Calculated properties

## hexagonal BCr$_{3}$Mn$_{3}$P$_{2}$ (P-62m, No. 189)
GGA-PBE results
magnetization M: 0.65 μ_B/atom

## rhombohedral AsCa$_{2}$I (R-3m, No. 166), NM calculation
r²SCAN results
crystallographic density D$_{x}$: 3.77 g/cc
cohesive energy E$_{c}$: 3.72 eV atom⁻¹

## monoclinic F$_{6}$Na$_{3}$Pb (P2$_{1}$/c, No. 14)
r²SCAN results
magnetization M: 0.00 μ_B/atom

## tetragonal FeZn (P4/mmm, No. 123)
GGA-PBE results
V/N: 12.7 Å³/atom

## monoclinic CoCs$_{3}$O$_{5}$ (C2/m, No. 12)
r²SCAN+U results
largest local moment: 2.85 μ_B
μ_0M_s: 0.00 T
lowest energy among non-FM spin configurations, referenced to FM: -167 meV per magnetic atom

## Co5Sc2O12 (P-1)
GGA-PBE results
V/N: 10.5 Å³/atom

## orthorhombic HoLaS$_{2}$Se (Pnma, No. 62)
GGA-PBE results
V/N: 30.3 Å³/atom

## tetragonal AgCsI$_{2}$ (I-42d, No. 122)
r²SCAN+rVV10 results
crystallographic density D$_{x}$: 5.03 g/cc
energy above the convex hull of competing phases: 30 meV/atom
cohesive energy E$_{c}$: 2.73 eV atom⁻¹

## Cs4Pu3O11 (C2/m)
r²SCAN results
largest local moment: 1.80 μ_B

## triclinic CaNbSe$_{2}$ (P-1, No. 2)
r²SCAN+rVV10 results
crystallographic density D$_{x}$: 5.73 g/cc
energy above the convex hull of competing phases: 244 meV/atom
cohesive energy E$_{c}$: 4.98 eV atom⁻¹

## Ti3Pd3AlSi2 (P-62m)
r²SCAN results
E$_{f}$: -0.79 eV atom⁻¹

## tetragonal Nb$_{13}$Ti$_{4}$ (I4/m, No. 87)
r²SCAN results
crystallographic density D$_{x}$: 7.69 g/cc
energy above the convex hull of competing phases: 46 meV/atom
cohesive energy E$_{c}$: 5.97 eV atom⁻¹
total density of states (TDOS) at E$_{F}$: 1.76 per eV per atom

## orthorhombic aluminum oxyfluoride (AlOF) (Pmn2$_{1}$, No. 31)
r²SCANh results
computed energy gap: 6.42 eV

## rhombohedral Ba$_{3}$Ho$_{4}$O$_{9}$ (R32, No. 155)
GGA-PBE results
crystallographic density D$_{x}$: 7.36 g/cc
energy above the convex hull of competing phases: 11 meV/atom

## orthorhombic BaCl$_{3}$Na (Cmcm, No. 63)
r²SCAN+rVV10 results
V/N: 26.7 Å³/atom

## orthorhombic Ba$_{2}$CdSb$_{2}$ (Cmc2$_{1}$, No. 36)
HSE results
computed energy gap: 1.05 eV